Calculated properties

compound, symmetry, system, theory, result
rhombohedral Mg₂BO₃F, No. 167, -, B3LYP, elastic constant C33 86.00 GPa; elastic constant C44 7.36 GPa; Poisson's ratio (Hill average) 0.373
tetragonal ordered Cu₃Sn₀.₅Ge₀.₅, No. 123, -, DFT (PBEsol), elastic constant C33 181.9 GPa; elastic constant C44 55.12 GPa; Poisson's ratio (Hill average) 0.352; longitudinal speed of sound in a polycrystal 4.671 km/s; transverse speed of sound in a polycrystal 2.233 km/s; elastic Debye temperature 317.7 K
tetragonal MoCrNb₄B₄, No. 83, -, r2SCAN meta-GGA, elastic constant C33 503.6 GPa; elastic constant C44 216.3 GPa; Poisson's ratio (Hill average) 0.205; longitudinal speed of sound in a polycrystal 8.246 km/s; transverse speed of sound in a polycrystal 5.023 km/s; elastic Debye temperature 725.1 K
YPd2Al3, P6/mmm, -, PBEsol+D3(BJ)-ATM, elastic constant C33 279.1 GPa; elastic constant C44 78.01 GPa; Poisson's ratio (Hill average) 0.258; longitudinal speed of sound in a polycrystal 6.098 km/s; transverse speed of sound in a polycrystal 3.483 km/s; elastic Debye temperature 450.6 K
hexagonal Rh₇V, No. 187, at the lattice parameters of VCo₇, r2SCAN meta-GGA, elastic constant C33 1249 GPa; elastic constant C44 193.3 GPa; Poisson's ratio (Hill average) 0.343; longitudinal speed of sound in a polycrystal 8.634 km/s; transverse speed of sound in a polycrystal 4.218 km/s; elastic Debye temperature 637.2 K
tetragonal Sc₅As₄S, No. 139, -, DFT (PBEsol), elastic constant C33 224.8 GPa; elastic constant C44 46.26 GPa; Poisson's ratio (Hill average) 0.234; longitudinal speed of sound in a polycrystal 6.088 km/s; transverse speed of sound in a polycrystal 3.590 km/s; elastic Debye temperature 441.7 K
B13C2, R-3m, -, HSE06 hybrid DFT, elastic constant C33 472.9 GPa; elastic constant C44 63.33 GPa; Poisson's ratio (Hill average) 0.262; longitudinal speed of sound in a polycrystal 12.83 km/s; transverse speed of sound in a polycrystal 7.282 km/s; elastic Debye temperature 1239 K
rhombohedral CuCo₄Ti₃, No. 166, -, DFT (PBEsol), elastic constant C33 324.4 GPa; elastic constant C44 37.65 GPa; Poisson's ratio (Hill average) 0.412; longitudinal speed of sound in a polycrystal 5.772 km/s; transverse speed of sound in a polycrystal 2.237 km/s; elastic Debye temperature 330.1 K
rhombohedral RbBrF₆ (rubidium hexafluorobromate), No. 166, -, r2SCAN meta-GGA, elastic constant C33 32.50 GPa; elastic constant C44 5.69 GPa; Poisson's ratio (Hill average) 0.314; longitudinal speed of sound in a polycrystal 2.803 km/s; transverse speed of sound in a polycrystal 1.459 km/s; elastic Debye temperature 190.0 K
hexagonal CsBrF₂, No. 194, at the lattice parameters of CsIF₂, HSE06 hybrid DFT, elastic constant C33 19.35 GPa; elastic constant C44 0.84 GPa; Poisson's ratio (Hill average) 0.396; longitudinal speed of sound in a polycrystal 1.990 km/s; transverse speed of sound in a polycrystal 0.826 km/s; elastic Debye temperature 85.85 K
tetragonal AlZnCo₂Cu₂Ti₂, No. 115, -, r2SCAN meta-GGA, elastic constant C33 212.8 GPa; elastic constant C44 101.0 GPa; Poisson's ratio (Hill average) 0.334; longitudinal speed of sound in a polycrystal 6.003 km/s; transverse speed of sound in a polycrystal 2.999 km/s; elastic Debye temperature 430.4 K
tetragonal SnCd₃S₃Se, No. 123, -, DFT (PBEsol), elastic constant C33 137.4 GPa; elastic constant C44 25.49 GPa; Poisson's ratio (Hill average) 0.304; longitudinal speed of sound in a polycrystal 4.409 km/s; transverse speed of sound in a polycrystal 2.341 km/s; elastic Debye temperature 281.2 K